compound	symmetry	theory	result	experiment
reidite (ZrSiO$_{4}$)	-	Boltzmann equation in r2SCAN	share of the lattice thermal conductivity that is tunnelling between modes at 300 K by the Boltzmann equation in r2SCAN 2.03 %; ratio of the best direction's lattice thermal conductivity to the worst's at 300 K by the Boltzmann equation in r2SCAN 1.50; lattice thermal conductivity in its worst direction at 300 K by the Boltzmann equation in r2SCAN 12.14 W/(m K); mean width of the phonons, as a share of their frequency, at 300 K by the Boltzmann equation in r2SCAN 0.84 %; mean lattice thermal conductivity at 300 K by the Boltzmann equation in r2SCAN 16.21 W/(m K); mean lattice thermal conductivity in r2SCAN at 300 K in grains of 20 nm 5.99 W/(m K)	ZrSiO4 (zircon, I41/amd): thermal conductivity = 5 W/(m K) (ceramic)
BiSe$_{2}$	C2/m	Boltzmann equation in r2SCAN+rVV10	share of the lattice thermal conductivity that is tunnelling between modes at 300 K by the Boltzmann equation in r2SCAN 11.10 %; ratio of the best direction's lattice thermal conductivity to the worst's at 300 K by the Boltzmann equation in r2SCAN 4.10; lattice thermal conductivity in its worst direction at 300 K by the Boltzmann equation in r2SCAN 0.48 W/(m K); mean width of the phonons, as a share of their frequency, at 300 K by the Boltzmann equation in r2SCAN 3.76 %; mean lattice thermal conductivity at 300 K by the Boltzmann equation in r2SCAN 1.18 W/(m K)	-
NiVO$_{4}$	C2/m	Boltzmann equation in r2SCAN	share of the lattice thermal conductivity that is tunnelling between modes at 300 K by the Boltzmann equation in r2SCAN 6.30 %; mean width of the phonons, as a share of their frequency, in r2SCAN at 300 K 2.7 %	-
CuTh4Se3	I4/mmm	Boltzmann equation in r2SCAN+rVV10	share of the lattice thermal conductivity that is tunnelling between modes at 300 K by the Boltzmann equation in r2SCAN 0.60 %; mean width of the phonons, as a share of their frequency, at 300 K by the Boltzmann equation in r2SCAN 0.86 %	-
Ba$_{3}$W$_{2}$O$_{9}$	R$\bar{3}$c	Boltzmann equation in r2SCAN	share of the lattice thermal conductivity that is tunnelling between modes at 300 K by the Boltzmann equation in r2SCAN 24.64 %; ratio of the best direction's lattice thermal conductivity to the worst's at 300 K by the Boltzmann equation in r2SCAN 1.27; lattice thermal conductivity in its worst direction at 300 K by the Boltzmann equation in r2SCAN 1.32 W/(m K); mean width of the phonons, as a share of their frequency, at 300 K by the Boltzmann equation in r2SCAN 3.94 %; mean lattice thermal conductivity at 300 K by the Boltzmann equation in r2SCAN 1.44 W/(m K)	-
ordered GaSb$_{0.75}$As$_{0.25}$	I$\bar{4}$2m	Boltzmann equation in r2SCAN+rVV10	share of the lattice thermal conductivity that is tunnelling between modes at 300 K by the Boltzmann equation in r2SCAN 1.00 %; ratio of the best direction's lattice thermal conductivity to the worst's at 300 K by the Boltzmann equation in r2SCAN 1.15; lattice thermal conductivity in its worst direction at 300 K by the Boltzmann equation in r2SCAN 19.94 W/(m K); mean width of the phonons, as a share of their frequency, at 300 K by the Boltzmann equation in r2SCAN 0.50 %; mean lattice thermal conductivity in r2SCAN with dispersion forces at 300 K 21.9 W/(m K)	GaSb0.75As0.25 (alloy, F-43m): thermal conductivity = 0.058 W/(cm K), or 5.8 W/(m K) (ceramic, 300 K, total, hot pressed)
InAsTe$_{3}$	P2$_{1}$/m	Boltzmann equation in r2SCAN+rVV10	share of the lattice thermal conductivity that is tunnelling between modes at 300 K by the Boltzmann equation in r2SCAN 18.00 %; mean width of the phonons, as a share of their frequency, in r2SCAN with dispersion forces at 300 K 4.9 %	-
Sr$_{3}$Ge$_{2}$O$_{7}$	I4/mmm	Boltzmann equation in r2SCAN+rVV10	share of the lattice thermal conductivity that is tunnelling between modes at 300 K by the Boltzmann equation in r2SCAN 6.00 %; ratio of the best direction's lattice thermal conductivity to the worst's at 300 K by the Boltzmann equation in r2SCAN 1.77; lattice thermal conductivity in its worst direction at 300 K by the Boltzmann equation in r2SCAN 5.64 W/(m K); mean width of the phonons, as a share of their frequency, at 300 K by the Boltzmann equation in r2SCAN 2.30 %; mean lattice thermal conductivity at 300 K by the Boltzmann equation in r2SCAN 8.54 W/(m K)	-
SnWO4	Pnna	Boltzmann equation in r2SCAN	share of the lattice thermal conductivity that is tunnelling between modes at 300 K by the Boltzmann equation in r2SCAN 33.00 %; ratio of the best direction's lattice thermal conductivity to the worst's at 300 K by the Boltzmann equation in r2SCAN 1.17; lattice thermal conductivity in its worst direction at 300 K by the Boltzmann equation in r2SCAN 1.62 W/(m K); mean width of the phonons, as a share of their frequency, at 300 K by the Boltzmann equation in r2SCAN 6.80 %; mean lattice thermal conductivity at 300 K by the Boltzmann equation in r2SCAN 1.72 W/(m K)	-
chalcopyrite MgGeAs$_{2}$	-	Boltzmann equation in r2SCAN	share of the lattice thermal conductivity that is tunnelling between modes at 300 K by the Boltzmann equation in r2SCAN 0.97 %; ratio of the best direction's lattice thermal conductivity to the worst's at 300 K by the Boltzmann equation in r2SCAN 1.12; lattice thermal conductivity in its worst direction at 300 K by the Boltzmann equation in r2SCAN 15.24 W/(m K); mean width of the phonons, as a share of their frequency, at 300 K by the Boltzmann equation in r2SCAN 0.60 %; mean lattice thermal conductivity at 300 K by the Boltzmann equation in r2SCAN 15.85 W/(m K)	-
MgSn$_{2}$O$_{5}$	Cmcm	Boltzmann equation in r2SCAN	share of the lattice thermal conductivity that is tunnelling between modes at 300 K by the Boltzmann equation in r2SCAN 3.13 %; ratio of the best direction's lattice thermal conductivity to the worst's at 300 K by the Boltzmann equation in r2SCAN 1.19; lattice thermal conductivity in its worst direction at 300 K by the Boltzmann equation in r2SCAN 10.00 W/(m K); mean width of the phonons, as a share of their frequency, at 300 K by the Boltzmann equation in r2SCAN 2.24 %; mean lattice thermal conductivity at 300 K by the Boltzmann equation in r2SCAN 11.15 W/(m K); mean lattice thermal conductivity in r2SCAN at 300 K in grains of 20 nm 3.38 W/(m K)	-
Ca$_{3}$UO$_{6}$	R$\bar{3}$	Boltzmann equation in r2SCAN	share of the lattice thermal conductivity that is tunnelling between modes at 300 K by the Boltzmann equation in r2SCAN 6.80 %; ratio of the lattice thermal conductivity in r2SCAN at 300 K in the best direction to that in the worst 1.05; lattice thermal conductivity in r2SCAN at 300 K in the worst direction 6.03 W/(m K); mean width of the phonons, as a share of their frequency, in r2SCAN at 300 K 1.6 %; mean lattice thermal conductivity at 300 K by the Boltzmann equation in r2SCAN 6.22 W/(m K)	-
YCuTe$_{2}$	P2/m	Boltzmann equation in r2SCAN+rVV10	share of the lattice thermal conductivity that is tunnelling between modes at 300 K by the Boltzmann equation in r2SCAN 7.40 %; ratio of the best direction's lattice thermal conductivity to the worst's at 300 K by the Boltzmann equation in r2SCAN 1.98; lattice thermal conductivity in its worst direction at 300 K by the Boltzmann equation in r2SCAN 1.52 W/(m K); mean width of the phonons, as a share of their frequency, at 300 K by the Boltzmann equation in r2SCAN 3.08 %; mean lattice thermal conductivity at 300 K by the Boltzmann equation in r2SCAN 2.22 W/(m K)	-
V$_{8}$O	P4$_{2}$/mnm	Boltzmann equation in r2SCAN+rVV10	share of the lattice thermal conductivity that is tunnelling between modes at 300 K by the Boltzmann equation in r2SCAN 1.00 %; mean width of the phonons, as a share of their frequency, at 300 K by the Boltzmann equation in r2SCAN 0.30 %	-
Sr$_{3}$Ga$_{3}$N$_{5}$	P$\bar{1}$	Boltzmann equation in r2SCAN	share of the lattice thermal conductivity that is tunnelling between modes at 300 K by the Boltzmann equation in r2SCAN 9.38 %; ratio of the best direction's lattice thermal conductivity to the worst's at 300 K by the Boltzmann equation in r2SCAN 1.31; lattice thermal conductivity in r2SCAN at 300 K in the worst direction 3.29 W/(m K); mean width of the phonons, as a share of their frequency, at 300 K by the Boltzmann equation in r2SCAN 1.98 %; mean lattice thermal conductivity at 300 K by the Boltzmann equation in r2SCAN 3.68 W/(m K)	-
LiCaMgSiN$_{3}$	C2/m	Boltzmann equation in r2SCAN	share of the lattice thermal conductivity that is tunnelling between modes at 300 K by the Boltzmann equation in r2SCAN 11.49 %; ratio of the best direction's lattice thermal conductivity to the worst's at 300 K by the Boltzmann equation in r2SCAN 1.37; lattice thermal conductivity in its worst direction at 300 K by the Boltzmann equation in r2SCAN 4.56 W/(m K); mean width of the phonons, as a share of their frequency, in r2SCAN at 300 K 2.4 %; mean lattice thermal conductivity in r2SCAN at 300 K 5.5 W/(m K)	-
Ba$_{3}$TiS$_{5}$	I4/mcm	Boltzmann equation in r2SCAN	share of the lattice thermal conductivity that is tunnelling between modes at 300 K by the Boltzmann equation in r2SCAN 36.00 %; ratio of the best direction's lattice thermal conductivity to the worst's at 300 K by the Boltzmann equation in r2SCAN 1.06; lattice thermal conductivity in its worst direction at 300 K by the Boltzmann equation in r2SCAN 0.64 W/(m K); mean width of the phonons, as a share of their frequency, at 300 K by the Boltzmann equation in r2SCAN 7.00 %; mean lattice thermal conductivity in r2SCAN at 300 K 0.67 W/(m K)	-
BeCdGe$_{2}$P$_{4}$	I$\bar{4}$	Boltzmann equation in r2SCAN+rVV10	share of the lattice thermal conductivity that is tunnelling between modes at 300 K by the Boltzmann equation in r2SCAN 0.27 %; ratio of the best direction's lattice thermal conductivity to the worst's at 300 K by the Boltzmann equation in r2SCAN 1.22; lattice thermal conductivity in its worst direction at 300 K by the Boltzmann equation in r2SCAN 17.73 W/(m K); mean width of the phonons, as a share of their frequency, at 300 K by the Boltzmann equation in r2SCAN 0.47 %; mean lattice thermal conductivity in r2SCAN with dispersion forces at 300 K 20.4 W/(m K)	-
InGeO3	P-31m	Boltzmann equation in r2SCAN	share of the lattice thermal conductivity that is tunnelling between modes at 300 K by the Boltzmann equation in r2SCAN 1.15 %; ratio of the best direction's lattice thermal conductivity to the worst's at 300 K by the Boltzmann equation in r2SCAN 1.35; lattice thermal conductivity in its worst direction at 300 K by the Boltzmann equation in r2SCAN 16.73 W/(m K); mean width of the phonons, as a share of their frequency, at 300 K by the Boltzmann equation in r2SCAN 1.17 %; mean lattice thermal conductivity at 300 K by the Boltzmann equation in r2SCAN 20.62 W/(m K)	-
MgHg$_{2}$Se$_{3}$	Imm2	Boltzmann equation in r2SCAN	share of the lattice thermal conductivity that is tunnelling between modes at 300 K by the Boltzmann equation in r2SCAN 14.62 %; ratio of the best direction's lattice thermal conductivity to the worst's at 300 K by the Boltzmann equation in r2SCAN 2.09; lattice thermal conductivity in its worst direction at 300 K by the Boltzmann equation in r2SCAN 0.47 W/(m K); mean width of the phonons, as a share of their frequency, at 300 K by the Boltzmann equation in r2SCAN 7.72 %; mean lattice thermal conductivity at 300 K by the Boltzmann equation in r2SCAN 0.71 W/(m K); mean lattice thermal conductivity in r2SCAN at 300 K in grains of 20 nm 0.414 W/(m K)	-
RbGe3As3	Pnma	Boltzmann equation in r2SCAN+rVV10	share of the lattice thermal conductivity that is tunnelling between modes at 300 K by the Boltzmann equation in r2SCAN 3.58 %; ratio of the best direction's lattice thermal conductivity to the worst's at 300 K by the Boltzmann equation in r2SCAN 13.17; lattice thermal conductivity in its worst direction at 300 K by the Boltzmann equation in r2SCAN 0.43 W/(m K); mean width of the phonons, as a share of their frequency, at 300 K by the Boltzmann equation in r2SCAN 0.95 %; mean lattice thermal conductivity in r2SCAN with dispersion forces at 300 K 2.4 W/(m K)	-
CuMg2GaS4	I-42m	Boltzmann equation in r2SCAN	share of the lattice thermal conductivity that is tunnelling between modes at 300 K by the Boltzmann equation in r2SCAN 2.74 %; ratio of the best direction's lattice thermal conductivity to the worst's at 300 K by the Boltzmann equation in r2SCAN 1.16; lattice thermal conductivity in its worst direction at 300 K by the Boltzmann equation in r2SCAN 5.86 W/(m K); mean width of the phonons, as a share of their frequency, at 300 K by the Boltzmann equation in r2SCAN 2.31 %; mean lattice thermal conductivity in r2SCAN at 300 K 6.48 W/(m K)	-
zincblende CdTe	-	Boltzmann equation in r2SCAN	share of the lattice thermal conductivity that is tunnelling between modes at 300 K by the Boltzmann equation in r2SCAN 2.00 %; ratio of the best direction's lattice thermal conductivity to the worst's at 300 K by the Boltzmann equation in r2SCAN 1.00; lattice thermal conductivity in its worst direction at 300 K by the Boltzmann equation in r2SCAN 6.11 W/(m K); mean width of the phonons, as a share of their frequency, at 300 K by the Boltzmann equation in r2SCAN 2.70 %; mean lattice thermal conductivity in r2SCAN at 300 K 6 W/(m K)	thermal conductivity = 0.06 W/(cm K), or 6 W/(m K) (zincblende)
CuGa$_{2}$AsSe$_{2}$	I$\bar{4}$m2	Boltzmann equation in r2SCAN	share of the lattice thermal conductivity that is tunnelling between modes at 300 K by the Boltzmann equation in r2SCAN 1.12 %; ratio of the best direction's lattice thermal conductivity to the worst's at 300 K by the Boltzmann equation in r2SCAN 1.51; lattice thermal conductivity in its worst direction at 300 K by the Boltzmann equation in r2SCAN 7.16 W/(m K); mean width of the phonons, as a share of their frequency, at 300 K by the Boltzmann equation in r2SCAN 1.47 %; mean lattice thermal conductivity in r2SCAN at 300 K 9.58 W/(m K)	-
Cu$_{2}$MgSiSeS$_{3}$	Cm	Boltzmann equation in r2SCAN	share of the lattice thermal conductivity that is tunnelling between modes at 300 K by the Boltzmann equation in r2SCAN 2.54 %; ratio of the best direction's lattice thermal conductivity to the worst's at 300 K by the Boltzmann equation in r2SCAN 1.18; lattice thermal conductivity in its worst direction at 300 K by the Boltzmann equation in r2SCAN 4.77 W/(m K); mean width of the phonons, as a share of their frequency, at 300 K by the Boltzmann equation in r2SCAN 2.73 %; mean lattice thermal conductivity in r2SCAN at 300 K 5.34 W/(m K)	-
Cu$_{2}$BeGeTe$_{4}$	I$\bar{4}$	Boltzmann equation in r2SCAN+rVV10	share of the lattice thermal conductivity that is tunnelling between modes at 300 K by the Boltzmann equation in r2SCAN 0.46 %; ratio of the best direction's lattice thermal conductivity to the worst's at 300 K by the Boltzmann equation in r2SCAN 1.08; lattice thermal conductivity in its worst direction at 300 K by the Boltzmann equation in r2SCAN 11.99 W/(m K); mean width of the phonons, as a share of their frequency, at 300 K by the Boltzmann equation in r2SCAN 0.93 %; mean lattice thermal conductivity in r2SCAN with dispersion forces at 300 K 12.66 W/(m K)	-
LaNd$_{3}$Ga$_{4}$O$_{12}$	Pm	Boltzmann equation in r2SCAN	share of the lattice thermal conductivity that is tunnelling between modes at 300 K by the Boltzmann equation in r2SCAN 10.92 %; ratio of the best direction's lattice thermal conductivity to the worst's at 300 K by the Boltzmann equation in r2SCAN 1.29; lattice thermal conductivity in r2SCAN at 300 K in the worst direction 4.89 W/(m K); mean width of the phonons, as a share of their frequency, at 300 K by the Boltzmann equation in r2SCAN 2.77 %; mean lattice thermal conductivity at 300 K by the Boltzmann equation in r2SCAN 5.63 W/(m K)	-
Sc2Se2S	C2/m	Boltzmann equation in r2SCAN	share of the lattice thermal conductivity that is tunnelling between modes at 300 K by the Boltzmann equation in r2SCAN 4.98 %; ratio of the best direction's lattice thermal conductivity to the worst's at 300 K by the Boltzmann equation in r2SCAN 1.16; lattice thermal conductivity in its worst direction at 300 K by the Boltzmann equation in r2SCAN 3.91 W/(m K); mean width of the phonons, as a share of their frequency, at 300 K by the Boltzmann equation in r2SCAN 1.54 %; mean lattice thermal conductivity at 300 K by the Boltzmann equation in r2SCAN 4.27 W/(m K); mean lattice thermal conductivity in r2SCAN at 300 K in grains of 50 nm 2.5 W/(m K)	-
CaFe2O4-type SrIn$_{2}$O$_{4}$	-	Boltzmann equation in r2SCAN	share of the lattice thermal conductivity that is tunnelling between modes at 300 K by the Boltzmann equation in r2SCAN 6.04 %; ratio of the best direction's lattice thermal conductivity to the worst's at 300 K by the Boltzmann equation in r2SCAN 2.03; lattice thermal conductivity in its worst direction at 300 K by the Boltzmann equation in r2SCAN 5.18 W/(m K); mean width of the phonons, as a share of their frequency, at 300 K by the Boltzmann equation in r2SCAN 2.04 %; mean lattice thermal conductivity in r2SCAN at 300 K 7.11 W/(m K)	-
ilmenite-type MgSnO$_{3}$	-	Boltzmann equation in r2SCAN+rVV10	share of the lattice thermal conductivity that is tunnelling between modes at 300 K by the Boltzmann equation in r2SCAN 1.84 %; ratio of the best direction's lattice thermal conductivity to the worst's at 300 K by the Boltzmann equation in r2SCAN 1.06; lattice thermal conductivity in its worst direction at 300 K by the Boltzmann equation in r2SCAN 14.22 W/(m K); mean width of the phonons, as a share of their frequency, at 300 K by the Boltzmann equation in r2SCAN 1.18 %; mean lattice thermal conductivity at 300 K by the Boltzmann equation in r2SCAN 14.78 W/(m K); mean lattice thermal conductivity in r2SCAN with dispersion forces at 300 K in grains of 20 nm 4.2 W/(m K)	MgSnO3 (phase not stated): thermal conductivity = 0.0761 W/(cm K), or 7.61 W/(m K) (317.3 K, bulk density 5.18 g/cm3, water absorption 0.26%)
rhombohedral BaTiO$_{3}$	R3m	Boltzmann equation in r2SCAN	share of the lattice thermal conductivity that is tunnelling between modes at 300 K by the Boltzmann equation in r2SCAN 5.33 %; ratio of the lattice thermal conductivity in r2SCAN at 300 K in the best direction to that in the worst 1.08; lattice thermal conductivity in r2SCAN at 300 K in the worst direction 6.95 W/(m K); mean width of the phonons, as a share of their frequency, in r2SCAN at 300 K 2.5 %; mean lattice thermal conductivity at 300 K by the Boltzmann equation in r2SCAN 7.34 W/(m K)	BaTiO3 (P4mm): thermal conductivity = 6.2 W/(m K) (300 K)
CuPdS2	Pmna	Boltzmann equation in r2SCAN	share of the lattice thermal conductivity that is tunnelling between modes at 300 K by the Boltzmann equation in r2SCAN 1.03 %; mean width of the phonons, as a share of their frequency, at 300 K by the Boltzmann equation in r2SCAN 0.83 %	-